Calculated properties

formula, case, functional, Ti(center)–N(ligand) distance [Å], minimum N-Ti-N angle [deg], largest N–Ti–N bond angle [deg]
gaseous Ti(NEtMe)4⁻, "doublet, anion of: tetrakis(ethylmethylamido)titanium", ωB97X-D3(BJ), 2.008, 104, 116